First-principles data

## AgInGa6 (space group Pmm2)
r2SCAN results
resistivity times mean free path along worst axis: 13.9 ×10⁻¹⁶ Ω m²

## TlInVBr6 (space group P-31c)
r2SCAN+U+rVV10 results
nearest neighbours (V–Br): 2.64 Å
nearest neighbours (In–Br): 2.69 Å
nearest neighbours (Tl–Br): 3.25 Å

## Sr₃CaPd₈ (space group R3m)
r2SCAN results
reflectance (450 nm): 45 %
reflectance (550 nm): 60 %
reflectance (633 nm): 59 %
reflectance (650 nm): 58 %

## Ba₃RhO₅ (space group P4/mbm)
r2SCAN results
site moments (Rh): 1.30 μB

## C10H7BrN2O2 (space group P-1)
r2SCAN+rVV10 results
nearest neighbours (H–N): 1.03 Å
nearest neighbours (C–H): 1.08 Å
nearest neighbours (C–O): 1.21 Å
nearest neighbours (C–N): 1.29 Å
nearest neighbours (C–C): 1.35 Å
nearest neighbours (C–Br): 1.90 Å

## NbCoRuSn (space group F-43m)
r2SCAN results
net magnetic moment: 0.5 μB per atom

## MgVRuIr (space group F-43m)
r2SCAN results
formation energy: -0.5 eV per atom

## BaSrReN3 (space group P63/mmc)
r2SCAN results
electrons per atom (filled shells, Ba 5p): 6.0
band centre from the valence band top (filled shells, Ba 5p): -12.30 eV
electrons per atom (filled shells, Re 5d): 4.7
band centre from the valence band top (filled shells, Re 5d): -2.82 eV
electrons per atom (filled shells, N 2p): 4.3
band centre from the valence band top (filled shells, N 2p): -2.00 eV